PET-OMAD-S (machine-learned potential) gives orthorhombic In$_{4}$GaSb$_{5}$ in Imm2, orthorhombic (uniaxially strained by +2.4% along [001]) a strain energy of 2.208 meV per atom and a uniaxial tensile stress (negative in compression) of 0.901 GPa.
DFT-PBEsol gives triclinic Co$_{2}$CuPtAl$_{4}$ in P1, triclinic (uniaxially strained by +1.6% along [001]) a volume of 12.9 Å^3/atom.